Calculated properties

orthorhombic MgZn2SSe2 in Cmc21 by BLYP → hole eff. mass (directional harmonic avg.) 0.447 m_0
Sr3CaO4 in Cmmm by PBEsol (remark: doubtful) → hole eff. mass (directional harmonic avg.) 0.831 m_0
rhombohedral Ca2CuO2I in R-3m by PBEsol → hole eff. mass (directional harmonic avg.) 0.583 m_0, Hill shear modulus 25.29 GPa, Hill Young's modulus E_H 66.36 GPa, c11 101.9 GPa, c12 44.76 GPa
RbCsO in F-43m by LAK → hole eff. mass (directional harmonic avg.) 2.813 m_0, median of the energy distribution of optical transitions 6.098 eV